Calculated properties

RPBE gives C at the coincidence interface of Ru(0001) with N-terminated wurtzite AlN(000-1) (one solute atom per 0.76 nm², matched at 4:3 surface cells, rotated by 30°, AlN strained by 0.5% and 0.5%) (remark: the same calculation in r2SCAN missed its lab check; an idealized interface, with no sites tried inside the AlN; includes a transfer of charge that parted faces wouldn't have) a Rice-Wang strengthening energy per solute atom (positive = strengthening, negative = embrittling), solute remaining on the AlN surface of -2.25 eV.

r2SCAN on r2SCAN+rVV10 geometries gives a surface Co atom (bonded to 9 Co, and to Cl and W of the adsorbate; 0.1 Å above the adsorbate-free surface's top heavy atom; one of 2 alike) beside reacted WOCl4 (split into Cl3OW (on Co) and Cl (on Co)) on clean Co(0001) (θ = 1.19 nm⁻²) (remark: other products may be lower) a Bader atomic charge q(Co) in the electronic ground state of 0.15 e, a net Bader charge of the core-ionized cobalt atom, core-hole charge included of 0.02 e, a spin magnetic moment localised on the cobalt site in the ground state (GS) of 1.86 μ_B and a Co local magnetic moment (spin part, with core hole) of 0.52 μ_B.

r2SCAN meta-GGA predicts that C on O's site in rutile SnO2 (space group P42/mnm) (net spin 1 μB at charge +3 and 0 μB at charge +2) (remark: it has rearranged away from the named sites; the same atoms are lower as another defect; one vibration describes it poorly; from an extrapolated curve; such barriers missed their lab check, and real ones can be far lower) has a classical electron-capture energy barrier from the crossing of the configuration-coordinate curves, initial charge +3 of 0.50 eV, an activation barrier for capture of an electron at charge +3, Marcus model of 0.19 eV and a nonradiative hole capture barrier in the Marcus approximation, charge state +2 before capture of 0.04 eV.

PBE0-D3(BJ) gives the gas-phase reaction LaCp2H → LaCp2 + H (remark: not checked against measurements) a reaction entropy ΔS<sub>r</sub> (298 K, 1 bar) of 120 J/(mol K).

ωB97X-D3(BJ) gives the transition state for the oxidative addition reaction Ir(CH<sub>2</sub>CHCH<sub>2</sub>)(CO)<sub>2</sub> + H<sub>2</sub>O → IrH(CH<sub>2</sub>CHCH<sub>2</sub>)(OH)(CO)<sub>2</sub> in the gas phase (reaction path with spin multiplicity 1) an imaginary frequency magnitude of 1280 1/cm and an overall charge on the first reactant's atoms by Hirshfeld (stockholder) partitioning of 0.11 e.

RPBE//rev-vdW-DF2 predicts that CH2 adsorbed on Ru(0001) precovered with 5.9 CH3 per nm² (1.02 nm² cell) (remark: the same calculation in rev-vdW-DF2 missed its lab check on clean surfaces) has a formation energy with CH<sub>4</sub>(g) and H<sub>2</sub>(g) as reference states of 1.23 eV and a ΔΔE_ads vs. clean surface (positive = weaker binding) of 0.29 eV.

r2SCAN meta-GGA predicts that AlP (space group F-43m, #216) (under uniaxial tension along [100], all other stress components relaxed) has a true axial stress σ<sub>t</sub> under 15% tensile strain of 17.3 GPa, a true axial stress σ<sub>t</sub> under 17.5% tensile strain of 20.4 GPa, a true axial stress σ<sub>t</sub> under 20% tensile strain of 23.4 GPa, a true axial stress σ<sub>t</sub> under 22.5% tensile strain of 26.1 GPa, a true axial stress σ<sub>t</sub> under 25% tensile strain of 28.7 GPa and a true axial stress σ<sub>t</sub> under 27.5% tensile strain of 30.9 GPa.

RPBE gives a 5-atom Zn cluster on Cu(100) (unreacted with the surface) (remark: the same calculation in r2SCAN+rVV10 missed its lab check; a larger cell may hold a lower, longer shape) a ΔE(upright or heaped − flat-lying) of 0.49 eV.

transition-state theory on r2SCAN+rVV10 gives an isolated N adatom on the clean (010) surface of NiSi (space group Pnma, shortest axis b) (remark: this method missed its lab check on barriers; a lower route may have been missed; probably depends on the cell's size; the thin slab distorts; the surface is metastable, as it has a lower form) a hopping rate per path in the second easiest direction at 25 °C of 1.2e-26 s⁻¹, a hopping rate per path in the second easiest direction at 100 °C of 8.1e-19 s⁻¹, a hopping rate per path in the second easiest direction at 250 °C of 7.2e-10 s⁻¹ and a hopping rate per path in the second easiest direction at 400 °C of 6.7e-05 s⁻¹.

DD-RSH-CAM gives the Sb<sub>Mg</sub> defect in ordered Mg<sub>0.125</sub>Zn<sub>0.875</sub>Se (space group F-43m, #216) (ordered phase of the alloy) a zero-phonon line for electron capture in charge state +2 of 2.28 eV, a lattice reorganization energy λ (e⁻ capture, initial q = +2) of 0.45 eV, an average phonon energy for electron capture in charge state +2 of 25 meV, a lower bound on the HR factor for electron capture at charge +2 of 18.2, a classical ΔE<sub>b</sub> for nonradiative electron capture at charge +2 of 1.86 eV and a PL peak position for radiative electron capture by the +2 charge state of 1.83 eV.

r2SCAN meta-GGA gives amorphous ZrB<sub>2</sub> with one added Ti atom (largest interstitial voids as initial sites, relaxed, arithmetic mean over sites) (remark: a learned potential made the glass) a Ti Bader charge in the transition state for the lowest-barrier migration hop of 1.04 e, an atoms-in-molecules (AIM) volume of Ti at the saddle of the easiest diffusion jump of 10.9 Å3, a Ti magnetic moment at the saddle point of the easiest hop of 0.1 μ_B and a minimum Ti–neighbour separation at the saddle point of the most facile hop of 2.14 angstrom.

rev-vdW-DF2 predicts that the sublimation 1/3 Ag3(C10H10F7N2)3(s) → AgC10F7H10N2(g) (C10H10F7N2 has SMILES CC(C)(C)c1cc(C(F)(F)C(F)(F)C(F)(F)F)n[n-]1) (molecular crystal, P21/c, Z = 4 (primitive cell), ordered model of the disordered structure) (remark: this method missed its lab check on differences between like compounds; this functional's sublimation energies depend on the pseudopotentials) has a magnitude of the static lattice energy (vibrations neglected) of 276.6 kJ mol⁻¹ and a heat of sublimation at 298 K (approximated as static energy − 2RT) of 271.6 kJ mol⁻¹.

rev-vdW-DF2//r2SCAN+rVV10 gives the etch step (*GeH)(*Si)2SiH + Cl2(g) → (*Si)2SiHCl + *GeHCl (Cl2 breaking the Si-Ge dimer bond) on Si<sub>0.5</sub>Ge<sub>0.5</sub>(100)-(2×1):H (one H per dimer atom) (attack on the 2.46 Å bond of Si, initial distances to H, Si, Si and Ge of 1.49, 2.35, 2.36 and 2.46 Å respectively, 1.22 nm² slab cell) (remark: not checked against measurements; one random arrangement of the alloy; the molecule's second half may instead land elsewhere or escape) a product energy relative to the separated reactants of -3.03 eV.

TASK on r2SCAN geometries gives MgZnO<sub>2</sub> (Pmc21) with 6.25% of the O sites occupied by F (2.6×10²¹ cm⁻³) (ordered alloy, periodic array of neutral dopants, site beside 2 Mg and 2 Zn, at the undoped r2SCAN lattice, site symmetry m, no spin-orbit coupling) (remark: not checked against measurements; another form is close in energy, and other methods may prefer it) a Fermi energy measured from the bottom of the conduction band for rigid filling of the undoped host bands with as many electrons of 1.484 eV and a density of states at the Fermi energy for a rigid-band model of the pristine host with equal electron density of 3.4e+21 per eV per cm³.

r2SCAN+rVV10//rev-vdW-DF2 gives AlH(CH<sub>3</sub>)<sub>2</sub>* dissociation to Al(CH<sub>3</sub>)<sub>2</sub>* and H* on the Al/Ir-terminated IrAl(110) surface at a preadsorbed CH<sub>2</sub>CHCH<sub>2</sub> coverage of 2.9 nm⁻² (in-plane cell area 1.02 nm²) (remark: this method puts whole depositions too far uphill) an energy of reaction with all species adsorbed separately of -0.07 eV.

PBE0-D3(BJ)//ωB97X-D3(BJ) gives the gas-phase reaction of TaBr<sub>5</sub> with (CH<sub>3</sub>)<sub>3</sub>CNH<sub>2</sub> to form Ta((CH<sub>3</sub>)<sub>3</sub>CNH)Br<sub>4</sub> by proton transfer and HBr elimination (remark: the same calculation in ωB97M-V missed its lab check on activation energies) a 298 K activation enthalpy for the singlet channel measured from the separated-reactant asymptote of 27.5 kJ mol⁻¹.